{"formula": "Mg₆AgIn", "sg": "P4/mmm", "case": "Li_Mg (next to 4 In and 8 Mg), site fraction 1/24", "xc": "DFT-PBE", "lattice constant a [Å]": 4.407, "lattice constant c [Å]": 8.828, "mean distance from the doped site to its 12 nearest neighbours [Å]": 3.143, "change in volume per atom [%]": -0.603}
{"formula": "Sb₂GaAl₂As₅", "sg": "Cm", "xc": "DFT-PBEsol", "density [g/cm³]": 4.937, "mean distance to the nearest neighbour [Å]": 2.512, "lattice constant a [Å]": 15.10, "lattice constant b [Å]": 4.004, "lattice constant c [Å]": 11.08, "β of the conventional cell [°]": 131.8}
{"formula": "ordered Mg₀.₇₅Zn₀.₂₅Se", "sg": "R3̄m", "xc": "DFT-PBEsol", "remark": "without LO-TO splitting", "highest zone-center phonon frequency [cm⁻¹]": 327}
{"formula": "WZ InP(101̄0) surface", "case": "3.6-Å-thick slab", "measured": "InP (F-43m): surface energy 0.86 J/m² (single crystal, (110) face, indentation bend fracture)", "xc": "PET-OMat-S (machine-learned potential)", "surface energy [J/m²]": 0.4}
{"formula": "ilmenite NaSbO3", "sg": "R-3", "xc": "DFT-PBE", "remark": "doubtful", "hole mass (harmonic mean over directions) [m_e]": 4.478}
{"formula": "zinc-blende GaN", "sg": "F-43m", "measured": "band gap 3.3 eV (zincblende, 0 K, direct)", "xc": "PBE0@PBE", "calculated band gap [eV]": 3.9}
{"formula": "tetragonal γ-LiAlO₂(001) surface", "case": "11.0-Å-thick slab", "xc": "revTPSS", "ionization potential [eV]": 6.3}
{"formula": "alpha-PbO2-type SnO₂(100) surface", "case": "7.2-Å-thick slab", "measured": "SnO2 (P42/mnm): electron affinity 4.8 eV", "xc": "PBE+rVV10L", "electron affinity [eV]": 6.8}
{"formula": "Hf5C2N3", "sg": "C2/m", "case": "O substituting for N (site 2 of 2), 1 in 9", "xc": "MACE-MPA-0 (machine-learned potential)", "substitution energy [eV]": -1.6}
{"formula": "defect stannite ZnGa₂S₄(101) surface", "case": "4.6-Å-thick slab", "xc": "PBE+D3(BJ)", "remark": "doubtful: it includes the strain energy of another functional's geometry", "surface energy [J/m²]": 0.8}
{"formula": "KLi", "sg": "Pm-3m", "xc": "WC", "density of states within about 0.4 eV of the Fermi level [states/eV per atom]": 0.647}
{"formula": "Zr₄Al₂CS", "sg": "P3̄m1", "case": "N_C, site fraction 1/4", "xc": "DFT-PBE", "remark": "doubtful: it includes the strain energy of another functional's geometry", "substitution energy [eV]": -2.2}
{"formula": "ordered W₀.₆Mo₀.₄(010) surface", "sg": "Fmmm", "case": "9.0-Å-thick slab", "xc": "DFT-PBEsol", "density of states within about 0.2 eV of the Fermi level [states/eV per atom]": 0.852}
{"formula": "hexagonal diamond Si", "sg": "P63/mmc", "case": "(0001) surface, 15.9 Å film, hydrogen-capped", "measured": "bulk Si (phase not stated): smallest direct gap 3.4 eV (4.2 K, at Γ point)", "xc": "HSE06@PBE", "calculated smallest direct gap [eV]": 1.847}
{"formula": "Ni2GeSi", "sg": "P21", "case": "(001) surface, 9.2 Å film", "xc": "DFT-PBEsol", "density of states within about 0.2 eV of the Fermi level [states/eV per atom]": 0.315}
{"formula": "ZnIn2", "sg": "I4/mcm", "case": "(101) surface, 10.9 Å film", "xc": "DFT-PBE", "mean distance to the nearest neighbour [Å]": 2.875, "distance between the film's outermost nuclei [Å]": 9.532, "shortest distance between two atoms [Å]": 2.658}